Relaxed structures from a DFT study of Be on Al's site next to Ge on Al's site in AlN (P63mc)

They can include metastable forms and reference structures, such as a clean host or a free molecule. Learned potentials proposed many of the starting structures, and made any amorphous part.

A periodic cell (Al148BeGeN150, charge +1, net moment 1 μB), relaxed in HSE06:
300
Lattice="15.5237 0 0 -7.7618 13.4439 0 0 0 14.9044" pbc="T T T"
Al 6.19 1.804 0.006
Al -1.545 9.837 0.005
Al -4.662 9.858 0
Al -3.119 12.561 0.003
N -0.001 1.792 1.896
N 3.107 1.792 1.895
N 6.212 1.789 1.895
N 9.31 1.794 1.891
N 12.42 1.797 1.892
N -1.551 4.483 1.893
N 1.553 4.481 1.895
N 4.658 4.48 1.894
N 7.76 4.481 1.894
N 10.866 4.481 1.895
N -3.104 7.172 1.894
N 0 7.17 1.893
N 3.104 7.172 1.895
N 6.209 7.169 1.894
N 9.314 7.171 1.895
N -4.656 9.86 1.896
N -1.55 9.863 1.895
N 1.548 9.858 1.892
N 4.657 9.856 1.893
N 7.761 9.86 1.896
N -6.207 12.549 1.892
N -3.102 12.549 1.893
N 0 12.548 1.874
N 6.213 12.549 1.892
N 3.104 12.55 2.135
Al 1.551 0.898 2.482
Al 4.652 0.9 2.489
Al 7.763 0.923 2.499
Al 13.973 0.897 2.482
Al 10.872 0.957 2.497
Al 0 3.585 2.481
Al 3.104 3.586 2.483
Al 6.208 3.591 2.485
Al 9.312 3.597 2.482
Al 12.423 3.592 2.479
Al -1.553 6.273 2.481
Al 1.553 6.272 2.482
Al 4.657 6.274 2.481
Al 7.761 6.276 2.481
Al 10.866 6.275 2.482
Al -3.11 8.959 2.485
Al -0.003 8.952 2.486
Al 3.109 8.958 2.485
Al 6.212 8.957 2.479
Al 9.313 8.962 2.483
Al -1.58 11.64 2.495
Al 1.524 11.609 2.512
Al 4.711 11.623 2.493
Al -4.663 11.651 2.483
Al 7.767 11.652 2.478
N 1.553 0.896 4.38
N 4.658 0.896 4.382
N 7.761 0.89 4.381
N 10.865 0.902 4.39
N 13.971 0.897 4.379
N 0 3.586 4.379
N 3.105 3.585 4.38
N 6.21 3.583 4.38
N 9.312 3.583 4.378
N 12.419 3.586 4.377
N -1.553 6.275 4.378
N 1.552 6.275 4.379
N 4.657 6.274 4.379
N 7.762 6.274 4.379
N 10.867 6.274 4.379
N -3.103 8.965 4.38
N 0 8.963 4.38
N 3.102 8.964 4.38
N 6.208 8.963 4.378
N 9.315 8.964 4.38
N 4.659 11.65 4.389
N -4.654 11.653 4.379
N -1.547 11.656 4.378
N 1.54 11.651 4.392
N 7.762 11.653 4.377
Al 0.001 1.794 4.967
Al 3.102 1.794 4.969
Al 6.205 1.795 4.974
Al 9.31 1.799 4.978
Al 12.427 1.798 4.973
Al -1.552 4.482 4.967
Al 1.552 4.481 4.967
Al 4.656 4.482 4.968
Al 7.761 4.484 4.969
Al 10.867 4.483 4.967
Al -3.105 7.17 4.968
Al -0.001 7.167 4.969
Al 3.104 7.167 4.968
Al 6.21 7.17 4.967
Al 9.314 7.171 4.967
Al 1.551 9.848 4.979
Al -4.658 9.859 4.969
Al -1.553 9.856 4.973
Al 4.658 9.851 4.973
Al 7.761 9.859 4.966
Al -6.21 12.549 4.968
Al -3.109 12.55 4.973
Al 3.107 12.55 4.972
Al -0.007 12.552 4.992
Al 6.217 12.552 4.972
N 0 1.793 6.864
N 3.105 1.792 6.866
N 6.21 1.792 6.869
N 9.312 1.793 6.87
N 12.419 1.793 6.867
N -1.553 4.482 6.864
N 1.552 4.482 6.864
N 4.657 4.481 6.865
N 7.762 4.482 6.866
N 10.866 4.481 6.864
N -3.105 7.171 6.865
N -0.001 7.171 6.866
N 3.104 7.171 6.865
N 6.209 7.171 6.864
N 9.314 7.171 6.864
N -4.657 9.86 6.866
N -1.552 9.861 6.868
N 1.552 9.859 6.871
N 4.656 9.858 6.867
N 7.761 9.86 6.864
N -6.21 12.548 6.865
N -3.104 12.547 6.869
N -0.002 12.549 6.879
N 3.103 12.548 6.866
N 6.209 12.549 6.866
Al 1.551 0.897 7.452
Al 4.655 0.897 7.454
Al 7.76 0.901 7.461
Al 10.868 0.898 7.453
Al 13.973 0.897 7.454
Al -0.001 3.586 7.451
Al 3.104 3.586 7.451
Al 6.209 3.588 7.453
Al 9.314 3.589 7.454
Al 12.419 3.587 7.453
Al -1.553 6.273 7.452
Al 1.552 6.273 7.452
Al 4.657 6.274 7.451
Al 7.761 6.276 7.452
Al 10.866 6.275 7.451
Al -3.107 8.962 7.452
Al -0.002 8.96 7.456
Al 3.106 8.96 7.455
Al 6.211 8.962 7.452
Al 9.313 8.963 7.451
Al -1.557 11.65 7.46
Al 1.554 11.65 7.457
Al -4.66 11.651 7.453
Al 4.659 11.651 7.451
Al 7.762 11.651 7.453
N 10.866 0.897 9.35
N -0.001 3.585 9.349
N 3.104 3.586 9.35
N 1.552 6.274 9.35
N 4.657 6.275 9.35
N 7.761 6.275 9.35
N 10.866 6.274 9.35
N 6.209 8.964 9.35
N 9.313 8.963 9.349
N 4.657 11.652 9.348
N 1.551 0.896 9.35
N 4.657 0.896 9.353
N 7.762 0.898 9.359
N 13.97 0.896 9.351
N 6.209 3.586 9.352
N 9.314 3.586 9.352
N 12.418 3.585 9.351
N -1.553 6.274 9.351
N -3.105 8.963 9.351
N -0.001 8.963 9.354
N 3.105 8.963 9.353
N -4.658 11.652 9.352
N -1.554 11.651 9.359
N 1.553 11.651 9.355
N 7.76 11.652 9.351
Al -0.001 1.793 9.935
Al 3.101 1.794 9.935
Al 6.206 1.797 9.934
Al 9.319 1.796 9.934
Al 12.42 1.794 9.936
Al -1.553 4.481 9.936
Al 1.551 4.481 9.934
Al 4.655 4.483 9.934
Al 7.762 4.484 9.936
Al 10.867 4.483 9.936
Al -3.106 7.169 9.935
Al -0.001 7.167 9.936
Al 3.105 7.168 9.935
Al 6.209 7.172 9.936
Al 9.313 7.171 9.935
Al -4.66 9.858 9.935
Al -1.554 9.854 9.935
Al 1.553 9.855 9.933
Al 4.659 9.86 9.936
Al 7.761 9.859 9.936
Al -6.213 12.548 9.936
Al -3.11 12.549 9.935
Al 0.001 12.547 9.926
Al 3.109 12.549 9.929
Al 6.209 12.548 9.936
N -0.001 1.793 11.833
N 3.104 1.792 11.834
N 6.21 1.793 11.837
N 9.316 1.791 11.838
N 12.416 1.791 11.835
N -1.554 4.48 11.835
N 1.551 4.481 11.833
N 4.657 4.482 11.834
N 7.763 4.481 11.836
N 10.866 4.481 11.835
N -3.105 7.171 11.835
N -0.001 7.172 11.836
N 3.104 7.171 11.833
N 6.209 7.173 11.835
N 9.314 7.171 11.833
N -4.658 9.859 11.834
N -1.552 9.86 11.839
N 1.553 9.861 11.837
N 4.655 9.863 11.835
N 7.76 9.86 11.834
N -6.212 12.547 11.837
N -3.103 12.547 11.84
N 0.003 12.548 11.834
N 3.103 12.548 11.828
N 6.204 12.547 11.836
Al 1.549 0.897 12.418
Al 4.653 0.9 12.416
Al 7.762 0.9 12.383
Al 10.87 0.895 12.421
Al 13.972 0.897 12.419
Al -0.001 3.585 12.419
Al 3.103 3.587 12.418
Al 6.209 3.59 12.415
Al 9.316 3.588 12.418
Al 12.418 3.583 12.421
Al -1.554 6.272 12.419
Al 1.553 6.272 12.418
Al 4.657 6.275 12.418
Al 7.761 6.277 12.418
Al 10.865 6.274 12.418
Al -3.109 8.961 12.416
Al 0.002 8.96 12.418
Al 3.108 8.96 12.416
Al 6.207 8.966 12.421
Al 9.311 8.963 12.418
Al -4.663 11.65 12.416
Al -1.551 11.651 12.386
Al 1.558 11.651 12.385
Al 4.654 11.653 12.423
Al 7.756 11.652 12.421
N 10.863 0.814 14.329
N 1.552 0.896 14.316
N 4.66 0.896 14.317
N 7.762 0.875 14.316
N 13.971 0.896 14.315
N -0.001 3.584 14.316
N 3.106 3.585 14.316
N 6.214 3.579 14.316
N 9.314 3.562 14.318
N 12.411 3.566 14.319
N -1.553 6.274 14.317
N 1.553 6.276 14.316
N 4.657 6.275 14.316
N 7.76 6.274 14.317
N 10.865 6.272 14.317
N -3.1 8.972 14.317
N 0.012 8.977 14.319
N 3.101 8.967 14.313
N 6.193 8.979 14.319
N 9.311 8.966 14.317
N -4.651 11.652 14.317
N -1.512 11.668 14.32
N 1.599 11.699 14.326
N 4.571 11.695 14.33
N 7.74 11.656 14.319
Be 3.125 12.571 14.495
Al -0.004 1.791 14.901
Al 3.098 1.796 14.902
Al 9.355 1.77 14.902
Al 12.406 1.758 14.896
Al -1.557 4.474 14.899
Al 1.551 4.481 14.901
Al 4.656 4.484 14.901
Al 7.765 4.48 14.902
Al 10.867 4.476 14.901
Al -3.106 7.168 14.901
Al 0.003 7.169 14.9
Al 3.106 7.171 14.901
Al 6.205 7.179 14.9
Al 9.312 7.171 14.902
Al 1.574 9.865 14.902
Al 4.634 9.894 14.897
Al 7.753 9.863 14.902
Al -6.222 12.548 14.899
Ge 0.044 12.55 14.897
Al 6.165 12.552 14.895

A periodic cell (Al148BeGeN150), relaxed in HSE06:
300
Lattice="15.5237 0 0 -7.7618 13.4439 0 0 0 14.9044" pbc="T T T"
Al -0.001 1.793 -0.001
Al 3.104 1.792 0
Al 6.209 1.793 -0.001
Al 9.314 1.793 -0.001
Al 1.551 4.482 0
Al 4.656 4.481 -0.001
Al 3.104 7.17 -0.001
Al 1.551 9.859 -0.001
Al 4.657 9.859 -0.001
Al -0.001 12.547 -0.001
Al 3.105 12.548 -0.001
N -0.001 1.793 1.898
N 3.104 1.793 1.899
N 6.208 1.793 1.9
N 9.314 1.793 1.9
N 12.419 1.793 1.898
N -1.553 4.482 1.898
N 1.552 4.482 1.899
N 4.656 4.481 1.901
N 7.761 4.48 1.897
N 10.866 4.482 1.892
N -3.105 7.17 1.89
N -0.001 7.17 1.898
N 3.104 7.17 1.9
N 6.208 7.171 1.896
N 9.315 7.171 1.89
N -4.658 9.859 1.89
N -1.553 9.859 1.897
N 1.552 9.859 1.898
N 4.657 9.859 1.899
N 7.762 9.859 1.892
N -6.21 12.548 1.898
N -3.105 12.548 1.898
N -0.001 12.548 1.898
N 3.104 12.548 1.899
N 6.209 12.548 1.898
Al 1.551 0.895 2.483
Al 4.656 0.895 2.483
Al 7.762 0.896 2.482
Al 10.867 0.897 2.483
Al 13.971 0.897 2.483
Al -0.002 3.585 2.483
Al 3.103 3.584 2.483
Al 6.209 3.584 2.48
Al 9.317 3.586 2.477
Al 12.418 3.587 2.481
Al -1.555 6.275 2.481
Al 1.55 6.274 2.483
Al 4.656 6.275 2.479
Al 7.763 6.275 2.464
Al 10.869 6.274 2.472
Al -3.107 8.962 2.478
Al -0.002 8.963 2.483
Al 3.104 8.964 2.482
Al 6.211 8.965 2.477
Al 9.315 8.965 2.472
Al -4.658 11.649 2.481
Al -1.554 11.651 2.483
Al 1.552 11.652 2.483
Al 4.657 11.653 2.483
Al 7.762 11.65 2.481
N 1.552 0.896 4.383
N 4.657 0.896 4.384
N 7.761 0.897 4.382
N 10.866 0.897 4.383
N 13.97 0.896 4.383
N -0.002 3.586 4.383
N 3.105 3.586 4.384
N 6.212 3.587 4.385
N 9.314 3.589 4.383
N 12.416 3.587 4.382
N -1.556 6.275 4.382
N 1.552 6.275 4.384
N 4.66 6.275 4.385
N 7.762 6.274 4.369
N 10.864 6.275 4.374
N -3.108 8.962 4.379
N -0.001 8.963 4.382
N 3.105 8.963 4.382
N 6.212 8.961 4.383
N 9.314 8.961 4.374
N -4.658 11.648 4.382
N 7.762 11.648 4.382
N -1.553 11.651 4.382
N 1.552 11.652 4.382
N 4.657 11.651 4.383
Al 7.764 4.487 4.939
Al 6.215 7.17 4.939
Al 9.315 7.171 4.933
Al -0.001 1.793 4.969
Al 3.103 1.791 4.968
Al 6.209 1.791 4.966
Al 9.314 1.793 4.964
Al 12.419 1.795 4.969
Al -1.554 4.483 4.968
Al 1.55 4.481 4.968
Al 4.655 4.481 4.966
Al 10.868 4.488 4.971
Al -3.109 7.171 4.97
Al -0.004 7.171 4.968
Al 3.103 7.172 4.966
Al -4.659 9.855 4.97
Al -1.555 9.858 4.966
Al 1.55 9.859 4.967
Al 4.657 9.86 4.964
Al 7.768 9.858 4.971
Al -6.209 12.546 4.968
Al -3.107 12.545 4.968
Al -0.001 12.547 4.967
Al 3.104 12.548 4.967
Al 6.211 12.547 4.969
N 9.292 7.158 6.848
N 0 1.793 6.867
N 3.105 1.793 6.867
N 6.214 1.801 6.866
N 9.309 1.8 6.864
N 12.417 1.796 6.867
N -1.555 4.484 6.866
N 1.552 4.483 6.867
N 4.659 4.483 6.867
N 7.764 4.512 6.869
N 10.862 4.493 6.87
N -3.122 7.17 6.868
N -0.004 7.17 6.867
N 3.113 7.17 6.866
N 6.237 7.157 6.869
N -4.666 9.845 6.868
N 7.769 9.85 6.87
N -1.555 9.858 6.864
N 1.553 9.858 6.866
N 4.661 9.851 6.864
N -6.209 12.545 6.866
N -3.107 12.545 6.867
N -0.001 12.549 6.866
N 3.104 12.548 6.865
N 6.211 12.545 6.867
Al 1.551 0.893 7.454
Al 4.656 0.893 7.454
Al 7.762 0.895 7.456
Al 10.866 0.897 7.453
Al 13.97 0.896 7.454
Al -0.004 3.587 7.454
Al 3.1 3.583 7.455
Al 6.195 3.58 7.465
Al 9.336 3.58 7.465
Al 12.417 3.591 7.459
Al -1.562 6.277 7.458
Al 1.549 6.275 7.454
Al 4.645 6.264 7.465
Ge 7.782 6.286 7.506
Al 10.864 6.277 7.509
Al -3.107 8.962 7.46
Al -0.003 8.963 7.454
Al 3.103 8.964 7.456
Al 6.215 8.985 7.465
Al 9.316 8.96 7.509
Al -4.66 11.642 7.457
Al -1.554 11.649 7.454
Al 7.765 11.647 7.459
Al 1.551 11.651 7.454
Al 4.657 11.652 7.453
N 10.864 0.897 9.349
N 9.311 3.585 9.349
N 6.208 8.96 9.348
N 4.656 11.65 9.349
N 1.552 0.893 9.351
N 4.658 0.896 9.35
N 7.762 0.897 9.351
N 13.968 0.895 9.351
N -0.004 3.587 9.351
N 3.107 3.587 9.351
N 6.218 3.593 9.352
N 12.406 3.595 9.353
N -1.566 6.279 9.352
N 1.552 6.276 9.35
N 4.668 6.278 9.352
N 7.794 6.293 9.354
N 10.812 6.306 9.377
N 9.315 8.9 9.377
N -3.102 8.965 9.35
N 0 8.964 9.35
N 3.105 8.963 9.351
N -4.66 11.638 9.352
N 7.763 11.636 9.353
N -1.552 11.652 9.35
N 1.552 11.652 9.35
Al -0.002 1.792 9.937
Al 3.104 1.791 9.937
Al 6.211 1.794 9.94
Al 9.315 1.795 9.94
Al 12.415 1.8 9.937
Al -1.561 4.487 9.937
Al 1.55 4.482 9.937
Al 4.66 4.483 9.943
Al 10.849 4.522 9.941
Al -3.146 7.171 9.938
Al -0.01 7.171 9.936
Al 3.106 7.172 9.94
Al -4.678 9.824 9.938
Al 7.788 9.824 9.941
Al -1.557 9.857 9.938
Al 1.551 9.859 9.938
Al 4.659 9.859 9.94
Al -6.21 12.538 9.937
Al -3.11 12.54 9.936
Al -0.002 12.547 9.938
Al 3.105 12.548 9.937
Al 6.214 12.541 9.937
Al 7.779 4.493 9.951
Al 6.227 7.18 9.951
Be 9.361 7.197 9.986
N 0 1.793 11.834
N 3.104 1.793 11.835
N 6.209 1.795 11.836
N 9.313 1.794 11.836
N 12.418 1.793 11.834
N -1.553 4.482 11.834
N 1.552 4.481 11.835
N 4.657 4.482 11.836
N 7.761 4.485 11.835
N 10.864 4.479 11.837
N -3.104 7.172 11.836
N 0 7.17 11.834
N 3.106 7.169 11.836
N 6.212 7.168 11.835
N 9.31 7.168 11.779
N -4.655 9.859 11.836
N -1.551 9.86 11.836
N 1.553 9.859 11.835
N 4.657 9.858 11.836
N 7.758 9.859 11.837
N -6.21 12.548 11.834
N -3.105 12.549 11.834
N 0 12.549 11.835
N 3.105 12.548 11.835
N 6.209 12.548 11.834
Al 1.551 0.895 12.419
Al 4.656 0.896 12.42
Al 7.762 0.897 12.422
Al 10.867 0.898 12.421
Al 13.97 0.896 12.419
Al -0.003 3.586 12.419
Al 3.103 3.585 12.421
Al 6.211 3.589 12.422
Al 9.316 3.589 12.421
Al 12.415 3.589 12.417
Al -1.558 6.276 12.417
Al 1.551 6.274 12.42
Al 4.661 6.274 12.422
Al 7.79 6.29 12.398
Al 10.842 6.289 12.383
Al 9.314 8.935 12.383
Al -3.107 8.962 12.417
Al -0.002 8.962 12.42
Al 3.105 8.963 12.422
Al 6.213 8.963 12.421
Al -4.659 11.646 12.417
Al 7.763 11.647 12.417
Al -1.554 11.651 12.42
Al 1.552 11.652 12.42
Al 4.658 11.652 12.42
N 1.552 0.897 14.318
N 4.657 0.897 14.319
N 7.761 0.897 14.32
N 10.866 0.896 14.319
N 13.971 0.896 14.318
N 0 3.585 14.319
N 3.104 3.585 14.32
N 6.209 3.585 14.32
N 9.312 3.584 14.319
N 12.419 3.585 14.317
N -1.552 6.273 14.317
N 1.552 6.274 14.319
N 4.657 6.274 14.32
N 7.762 6.275 14.311
N 10.864 6.275 14.304
N -3.103 8.964 14.316
N 0 8.963 14.319
N 3.104 8.963 14.32
N 6.207 8.962 14.319
N 9.314 8.961 14.304
N -4.658 11.653 14.317
N -1.553 11.652 14.319
N 1.552 11.652 14.319
N 4.656 11.652 14.319
N 7.761 11.653 14.317
Al 12.419 1.794 14.903
Al -1.554 4.482 14.902
Al 7.763 4.485 14.897
Al 10.867 4.487 14.892
Al -3.109 7.169 14.891
Al -0.002 7.17 14.903
Al 6.212 7.17 14.897
Al 9.317 7.172 14.888
Al -4.661 9.857 14.891
Al -1.554 9.858 14.902
Al 7.766 9.857 14.892
Al -6.21 12.547 14.901
Al -3.106 12.547 14.903
Al 6.21 12.548 14.903

A periodic cell (Al148BeGeN150, charge -2), relaxed in HSE06:
300
Lattice="15.5237 0 0 -7.7618 13.4439 0 0 0 14.9044" pbc="T T T"
Al 3.103 1.79 0.002
Al 6.221 1.785 0.001
Al -1.555 4.476 0
Al 1.551 4.482 0.002
Al 4.657 4.483 0.002
Al 7.765 4.478 0
Al 10.867 4.473 0.001
Al -3.104 7.169 0.004
Al 0.002 7.174 0
Al 9.313 7.17 0.003
Al -4.658 9.859 0.003
Al -1.546 9.862 0.001
Al -3.1 12.546 0
Ge 3.184 12.502 0.033
N -0.01 1.788 1.898
N 3.104 1.793 1.901
N 6.217 1.788 1.903
N 9.327 1.786 1.898
N 12.4 1.787 1.898
N -1.553 4.481 1.898
N 1.551 4.481 1.901
N 4.656 4.481 1.901
N 7.76 4.481 1.898
N 10.865 4.481 1.902
N -3.106 7.17 1.903
N 0 7.17 1.898
N 3.103 7.18 1.898
N 6.206 7.172 1.894
N 9.313 7.17 1.901
N -4.658 9.859 1.901
N -1.554 9.859 1.902
N 1.547 9.877 1.898
N 4.652 9.884 1.875
N 7.761 9.859 1.894
N -6.213 12.548 1.894
N -3.106 12.548 1.898
N 0.011 12.539 1.898
N 6.185 12.538 1.875
Al 1.545 0.894 2.481
Al 4.66 0.895 2.484
Al 7.78 0.885 2.492
Al 13.949 0.88 2.477
Al -0.004 3.58 2.483
Al 3.104 3.585 2.486
Al 6.211 3.582 2.484
Al 9.312 3.579 2.487
Al 12.418 3.578 2.487
Al -1.552 6.273 2.485
Al 1.554 6.279 2.483
Al 4.654 6.28 2.481
Al 7.757 6.276 2.483
Al 10.865 6.272 2.488
Al -3.105 8.964 2.488
Al 0.005 8.966 2.487
Al 3.107 8.988 2.477
Al 6.195 8.975 2.471
Al 9.308 8.966 2.484
Al -4.662 11.654 2.483
Al -1.548 11.655 2.487
Al 7.744 11.657 2.471
Al 10.863 0.917 2.609
Al 1.532 11.643 2.609
Al 4.647 11.657 2.573
N 3.081 12.56 2.792
N 1.554 0.898 4.381
N 4.652 0.898 4.384
N 7.759 0.897 4.396
N 13.971 0.898 4.383
N 0.002 3.587 4.383
N 3.104 3.585 4.385
N 6.205 3.587 4.384
N 9.297 3.61 4.385
N 12.433 3.61 4.385
N -1.554 6.274 4.383
N 1.552 6.27 4.383
N 4.656 6.271 4.381
N 7.76 6.276 4.381
N 10.865 6.277 4.386
N -0.015 8.937 4.385
N 6.218 8.941 4.372
N -3.109 8.962 4.386
N 3.102 8.961 4.383
N 9.314 8.962 4.383
N -4.66 11.651 4.381
N -1.583 11.653 4.385
N 7.785 11.654 4.372
N 10.865 1.046 4.511
N 1.422 11.577 4.511
N 4.771 11.585 4.487
Al 3.099 12.55 4.752
Al -0.002 1.791 4.967
Al 3.102 1.793 4.971
Al 6.207 1.793 4.971
Al 9.295 1.827 5.015
Al 12.438 1.825 5.011
Al -1.547 4.488 4.972
Al 1.552 4.481 4.971
Al 4.654 4.482 4.971
Al 7.754 4.491 4.972
Al 10.865 4.479 4.969
Al -3.106 7.17 4.97
Al -0.004 7.161 4.972
Al 3.104 7.172 4.967
Al 6.21 7.167 4.968
Al 9.311 7.171 4.969
Al 1.533 9.825 5.011
Al 4.674 9.833 4.997
Al -4.66 9.86 4.969
Al -1.552 9.86 4.969
Al 7.754 9.863 4.961
Al -6.207 12.548 4.968
Al -3.118 12.548 4.972
Al -0.04 12.546 5.015
Al 6.24 12.545 4.997
N 3.102 12.548 6.788
N 0.009 1.798 6.866
N 3.103 1.794 6.87
N 6.197 1.799 6.869
N 9.288 1.811 6.901
N 12.445 1.809 6.898
N -1.548 4.486 6.871
N 1.553 4.481 6.871
N 4.655 4.481 6.87
N 7.756 4.488 6.872
N 10.866 4.484 6.869
N -3.105 7.17 6.87
N -0.003 7.163 6.871
N 3.104 7.159 6.866
N 6.21 7.166 6.868
N 9.313 7.17 6.869
N 1.55 9.827 6.898
N 4.659 9.828 6.88
N -4.659 9.859 6.869
N -1.556 9.858 6.869
N 7.761 9.859 6.862
N -6.206 12.548 6.868
N -3.114 12.549 6.872
N -0.03 12.561 6.901
N 6.236 12.561 6.88
Al 10.868 0.877 7.399
Al 1.569 11.659 7.399
Al 4.645 11.658 7.388
Al 1.551 0.895 7.458
Al 4.653 0.896 7.459
Al 7.749 0.903 7.468
Al 13.982 0.895 7.468
Al 0 3.583 7.459
Al 3.104 3.585 7.458
Al 6.207 3.587 7.459
Al 9.311 3.593 7.466
Al 12.421 3.591 7.464
Al -1.552 6.273 7.461
Al 1.553 6.273 7.459
Al 4.657 6.275 7.458
Al 7.758 6.277 7.461
Al 10.865 6.274 7.456
Al -3.106 8.963 7.456
Al -0.005 8.956 7.464
Al 3.111 8.953 7.468
Al 6.209 8.962 7.465
Al 9.309 8.965 7.454
Al -1.562 11.649 7.466
Al -4.662 11.652 7.461
Al 7.762 11.651 7.465
N 10.869 0.894 9.315
N 1.555 11.65 9.315
N 4.663 11.648 9.283
N 1.553 0.895 9.355
N 4.655 0.896 9.357
N 7.751 0.902 9.354
N 13.981 0.894 9.351
N 0.001 3.584 9.357
N 3.105 3.584 9.357
N 6.208 3.586 9.357
N 9.314 3.596 9.358
N 12.419 3.597 9.354
N -1.553 6.273 9.358
N 1.553 6.273 9.357
N 4.658 6.273 9.355
N 7.76 6.275 9.358
N 10.866 6.276 9.355
N -3.108 8.961 9.355
N -0.011 8.956 9.354
N 3.111 8.955 9.351
N 6.216 8.961 9.353
N 9.316 8.961 9.352
N -1.562 11.646 9.358
N 7.766 11.646 9.353
N -4.66 11.651 9.358
Al -0.006 1.785 9.949
Al 3.102 1.79 9.944
Al 6.21 1.792 9.947
Al 9.322 1.784 9.913
Al 12.419 1.785 9.911
Al -1.553 4.479 9.946
Al 1.551 4.481 9.945
Al 4.657 4.484 9.944
Al 7.762 4.482 9.947
Al 10.867 4.482 9.945
Al -3.105 7.17 9.943
Al 0.001 7.171 9.946
Al 3.108 7.178 9.949
Al 6.207 7.18 9.948
Al 9.313 7.172 9.943
Al -4.66 9.859 9.943
Al -1.553 9.857 9.945
Al 1.558 9.862 9.911
Al 4.658 9.888 9.95
Al 7.759 9.86 9.945
Al -6.22 12.544 9.948
Al -3.106 12.546 9.947
Al 0.011 12.544 9.914
Al 3.131 12.532 9.922
Al 6.185 12.531 9.949
N -0.005 1.787 11.842
N 3.103 1.791 11.842
N 6.209 1.792 11.842
N 9.316 1.788 11.804
N 12.429 1.799 11.798
N -1.552 4.482 11.842
N 1.551 4.481 11.842
N 4.657 4.483 11.842
N 7.763 4.481 11.843
N 10.868 4.481 11.841
N -3.105 7.17 11.841
N -0.001 7.169 11.842
N 3.106 7.176 11.842
N 6.21 7.177 11.842
N 9.316 7.169 11.84
N 1.551 9.846 11.799
N -4.656 9.856 11.84
N -1.552 9.857 11.841
N 4.661 9.896 11.816
N 7.768 9.855 11.836
N -6.216 12.543 11.842
N -3.104 12.545 11.843
N 0.004 12.548 11.804
N 3.156 12.517 11.787
N 6.178 12.525 11.816
Al 10.89 0.849 12.347
Al 1.604 11.654 12.348
Al 13.945 0.849 12.398
Al 1.543 0.89 12.424
Al 4.659 0.894 12.426
Al 7.778 0.886 12.405
Al -0.004 3.576 12.425
Al 3.104 3.585 12.425
Al 6.211 3.584 12.426
Al 9.321 3.566 12.418
Al 12.418 3.567 12.419
Al -1.551 6.272 12.427
Al 1.558 6.281 12.425
Al 4.657 6.285 12.424
Al 7.758 6.279 12.425
Al 10.866 6.27 12.427
Al -3.102 8.964 12.427
Al 0.015 8.972 12.419
Al 3.132 9.008 12.398
Al 6.18 9.004 12.41
Al 9.308 8.966 12.425
Be 4.676 11.64 12.371
Al -4.664 11.651 12.425
Al -1.533 11.655 12.419
Al 7.711 11.656 12.41
N 4.712 11.619 14.105
N 10.87 0.939 14.213
N 1.516 11.626 14.214
N 1.552 0.897 14.322
N 4.659 0.897 14.324
N 7.769 0.892 14.312
N 13.964 0.895 14.308
N 0.001 3.583 14.324
N 3.105 3.584 14.323
N 6.209 3.582 14.324
N 9.313 3.58 14.32
N 12.421 3.583 14.32
N -1.552 6.273 14.324
N 1.554 6.273 14.324
N 4.656 6.273 14.322
N 7.762 6.272 14.323
N 10.867 6.272 14.325
N -3.103 8.963 14.325
N 0.002 8.961 14.32
N 3.102 8.969 14.308
N 6.211 8.959 14.315
N 9.316 8.961 14.323
N -4.656 11.651 14.323
N -1.549 11.654 14.32
N 7.765 11.65 14.315
Al -0.015 1.782 14.899
Al 9.335 1.773 14.895
Al 12.405 1.775 14.896
Al 3.106 7.187 14.899
Al 6.207 7.179 14.899
Al 1.56 9.878 14.896
Al 4.656 9.901 14.851
Al 7.754 9.863 14.896
Al -6.219 12.545 14.899
Al 0.027 12.539 14.895
Al 6.172 12.526 14.851
